Calculated properties

HSE06 hybrid DFT run on SiO2 on the polar faces of 4H-SiC, Si atom (bonded to 2 O at 1.59 to 1.67 Å, 1 C at 2.02 Å and 1 Si at 2.63 Å; 1.4 Å from the defect's centre; 1.5 Å into the amorphous SiO2 from the interface at the C face (000-1) of 4H-SiC) at an O vacancy (charge 0; 2.5 Å into the amorphous SiO2 from the interface at the C face (000-1) of 4H-SiC) in a stack (remark: one small model of the interface) finished: ground-state intrinsic atomic orbital charge q_IAO of Si = 1.17 e